Simulation summary

compound & case & method & remark & result \\
\hline
SiCl$_3$N(CH$_3$)$_2$* → N(CH$_3$)$_2$* + SiCl$_3$* on the Ni/Si-terminated NiSi(010) surface (b < a < c) & - & RPBE//rev-vdW-DF2 & not checked against measurements & reaction energy at infinite separation of the adsorbed species -0.63 eV \\
Ru(0001) with one hcp-bound O atom per four top-layer Ru atoms (2×2 periodicity) & O atom (bonded to C, and to Ru of the surface; one of 3 alike) of intact adsorbed Cr(CO)6, coverage 0.99 per nm² & PBEsol ΔSCF on r2SCAN+rVV10 geometries & not checked against measurements; at best metastable, as a reacted form is lower & BE(O 1s) + Φ(adsorbate-free surface) − BE(O 1s, O bonded to C in Cr(CO)$_6$ gas) -3.35 eV \\
the reaction CH3CHC* → CH2CHC* + H* on Al/Cu-terminated η2-CuAl(001) (axes b < c < a) & - & r2SCAN+rVV10//rev-vdW-DF2 & not checked against measurements & reaction energy at infinite separation of the adsorbed species 0.22 eV \\
reduced-density amorphous InGaZnO$_4$ (ρ = 5.53 g cm⁻³) & In atom (bonded to 5 O; 3.73 Å from the defect) at an O vacancy holding one H (charge -1; as H on metal; the missing O was bonded to 3 In and 1 Zn; nearest metals Zn at 2.1 Å, In at 2.3 Å, In at 2.5 Å, In at 2.5 Å and In at 2.8 Å) & LAK on r2SCAN geometries & such values missed their lab check, which had only other elements; a learned potential made the glass; it may ionize in a larger cell; metals trap two of the electrons, and in HSE06 such forms are almost never as stable as charge +1 & nuclear quadrupole interaction constant C_Q(¹¹⁵In) 113 MHz \\